1. MgNbRuRh in F-43m: r²SCAN imaginary part of the interband dielectric function at 3 eV 26, imaginary part of the interband dielectric function at 5 eV 11